{"compound": "Sc5InN6", "space_group": "No. 65", "system": "+1.5% biaxial strain in the (100) plane", "method": "PET-OMAD-S (machine-learned potential)", "energy relative to the unstrained cell [meV/atom]": 6.347, "mean in-plane stress, positive in tension [GPa]": 5.758}
{"compound": "PtSSe", "system": "2D form, +2.4% biaxial strain in its plane", "method": "GFN1-xTB (tight binding)", "energy relative to the unstrained cell [meV/atom]": 9.991, "mean in-plane stress, positive in tension [N/m]": 1.669}